DFT results

| Crystal | Symmetry | Method | Remark | Result |
|---|---|---|---|---|
| MgSn(BO3)2 | R-3 | HSE06 | - | HSE06 Fermi surface complexity factor for electrons 1.1; me* (HSE06, lightest direction) 0.57 mₑ; largest principal electron effective mass (HSE06) 1.34 mₑ; smallest HSE06 direct gap between the first and second conduction bands near the band edge 2.68 eV; assured Nv*K* for electrons (HSE06) 1.1; assured electron density-of-states effective mass (HSE06) 0.73 mₑ |
| MgGa2SnN4 | I-42m | HSE06 | - | HSE06 Fermi surface complexity factor for electrons 1; me* (HSE06, lightest direction) 0.19 mₑ; largest principal electron effective mass (HSE06) 0.19 mₑ; smallest HSE06 direct gap between the first and second conduction bands near the band edge 1.79 eV; assured Nv*K* for electrons (HSE06) 1; assured electron density-of-states effective mass (HSE06) 0.19 mₑ |
| CaRh2O4 | Pnma | HSE06 | - | HSE06 Fermi surface complexity factor for electrons 1; me* (HSE06, lightest direction) 0.96 mₑ; largest principal electron effective mass (HSE06) 1.23 mₑ; smallest HSE06 direct gap between the first and second conduction bands near the band edge 0.37 eV; assured Nv*K* for electrons (HSE06) 1; assured electron density-of-states effective mass (HSE06) 1.07 mₑ |
| BaNb2O6 | Pbam | HSE06 | - | HSE06 Fermi surface complexity factor for electrons 1.7; me* (HSE06, lightest direction) 0.49 mₑ; largest principal electron effective mass (HSE06) 4.22 mₑ; smallest HSE06 direct gap between the first and second conduction bands near the band edge 0.05 eV; assured Nv*K* for electrons (HSE06) 1.7; assured electron density-of-states effective mass (HSE06) 1.66 mₑ |
| La3Ga5SnO14 | P321 | HSE06 | - | HSE06 Fermi surface complexity factor for electrons 1; me* (HSE06, lightest direction) 0.40 mₑ; largest principal electron effective mass (HSE06) 0.43 mₑ; smallest HSE06 direct gap between the first and second conduction bands near the band edge 1.52 eV; assured Nv*K* for electrons (HSE06) 1; assured electron density-of-states effective mass (HSE06) 0.41 mₑ |
| ordered In0.5Ga1.5O3 | Cm | HSE06 | - | HSE06 Fermi surface complexity factor for electrons 1; me* (HSE06, lightest direction) 0.26 mₑ; largest principal electron effective mass (HSE06) 0.28 mₑ; assured Nv*K* for electrons (HSE06) 1; assured electron density-of-states effective mass (HSE06) 0.27 mₑ; minimum direct CB1–CB2 splitting near the CBM (HSE06, up to 5 eV) 3.91 eV |
| LuScN2 | R-3m | HSE06 | - | HSE06 Fermi surface complexity factor for electrons 4.8; me* (HSE06, lightest direction) 0.23 mₑ; largest principal electron effective mass (HSE06) 0.23 mₑ; assured Nv*K* for electrons (HSE06) 4.8; assured electron density-of-states effective mass (HSE06) 0.65 mₑ |
| NdP3O9 | C222_1 | HSE06 | without spin-orbit coupling | HSE06 Fermi surface complexity factor for electrons 0.9; me* (HSE06, lightest direction) 0.56 mₑ; largest principal electron effective mass (HSE06) 0.71 mₑ; smallest HSE06 direct gap between the first and second conduction bands near the band edge 0.02 eV; assured Nv*K* for electrons (HSE06) 0.9; assured electron density-of-states effective mass (HSE06) 0.56 mₑ |
| Sr2Si5N8 | Pmn2_1 | HSE06 | - | HSE06 Fermi surface complexity factor for electrons 1.1; me* (HSE06, lightest direction) 0.56 mₑ; largest principal electron effective mass (HSE06) 1.56 mₑ; smallest HSE06 direct gap between the first and second conduction bands near the band edge 0.03 eV; assured Nv*K* for electrons (HSE06) 0.9; assured electron density-of-states effective mass (HSE06) 0.66 mₑ |
| Ba3ZnO4 | R-3c | HSE06 | - | HSE06 Fermi surface complexity factor for electrons 2.3; me* (HSE06, lightest direction) 0.78 mₑ; largest principal electron effective mass (HSE06) 1.55 mₑ; smallest HSE06 direct gap between the first and second conduction bands near the band edge 0.61 eV; assured Nv*K* for electrons (HSE06) 2.3; assured electron density-of-states effective mass (HSE06) 1.63 mₑ |
| Zn2GeO4 | Pnma | HSE06 | - | HSE06 Fermi surface complexity factor for electrons 1; me* (HSE06, lightest direction) 0.33 mₑ; largest principal electron effective mass (HSE06) 0.34 mₑ; smallest HSE06 direct gap between the first and second conduction bands near the band edge 1.86 eV; assured Nv*K* for electrons (HSE06) 1; assured electron density-of-states effective mass (HSE06) 0.33 mₑ |
| Er2Sn2O7 | Fd-3m | HSE06 | without spin-orbit coupling | HSE06 Fermi surface complexity factor for electrons 1; me* (HSE06, lightest direction) 0.35 mₑ; largest principal electron effective mass (HSE06) 0.35 mₑ; smallest HSE06 direct gap between the first and second conduction bands near the band edge 1.88 eV; assured Nv*K* for electrons (HSE06) 1; assured electron density-of-states effective mass (HSE06) 0.34 mₑ |